Calculated properties

We ran r2SCAN+rVV10 on the neutral point defect Pt_i in WPtS3Te (P3m1, no. 156) (periodic cell with 24 atoms) and found that its electronic density of states near the Fermi level (within about 0.4 eV) is 0.383 states/eV per atom. We ran DFT-PBEsol on BeCu3O4 (P3m1, no. 156) and found that its electronic density of states near the Fermi level (within about 0.4 eV) is 0.778 states/eV per atom and its degree of spin polarisation around EF is -2.35 %. We ran WC on rock-salt TiN (Fm-3m) and found that its electronic density of states near the Fermi level (within about 0.4 eV) is 0.428 states/eV per atom. When the point defect W_Mo (site 1 of 2) in MoN (P6_3/mmc, no. 194) (-0.8% (0001) epitaxial strain, dopant fraction 1/16) is calculated with DFT-PBEsol, the electronic density of states near the Fermi level (within about 0.4 eV) is 0.402 states/eV per atom. When TaWSe2Te2 (P3m1, no. 156) (with +2% equibiaxial strain applied parallel to (0001)) is calculated with r2SCAN+rVV10, the electronic density of states near the Fermi level (within about 0.4 eV) is 0.388 states/eV per atom. We ran vdW-DF-cx on the point defect N_O (site 1 of 3) in WIr3O8 (Cmmm, no. 65) (1 of 16 replaced) and found that its electronic density of states near the Fermi level (within about 0.4 eV) is 0.394 states/eV per atom. We ran DFT-PBE on the point defect Ge_Si (3-fold site) in SiSn (Ama2, no. 40) (1 of 16 replaced) and found that its electronic density of states near the Fermi level (within about 0.4 eV) is 0.393 states/eV per atom. We ran DFT-PBE on NbC (F-43m) and found that its electronic density of states near the Fermi level (within about 0.4 eV) is 0.503 states/eV per atom.